| formula | symmetry | system | functional | remark | result |
|---|---|---|---|---|---|
| BaAs2 | No. 11 | in the CaAs2 lattice | HSEsol | - | near-Fermi-level density of states (DOS, window half-width ≈ 0.2 eV) 0.083 states/eV per atom |
| CsLiGeF6 | No. 149 | - | DFT-PBEsol | doubtful | mh* (harmonic average over directions) 3.532 mₑ |
| Ta2Si3C5 | No. 156 | - | DFT-HSE06 | - | atomic volume 12 A^3/atom |
| BaGaNbO5 | C2/c | - | DFT-PBEsol | - | speed of sound (shear waves, polycrystal) 2.323 km s⁻¹; Debye temperature ΘD from the average sound velocity 321.5 K |